DFT results

| Formula | Symmetry | System | Theory | Ionization energy [eV] |
|---|---|---|---|---|
| stannite CdCu$_2$SiTe$_4$ | I-42m, #121 | (001) face | r²SCAN+rVV10 | 4.81 |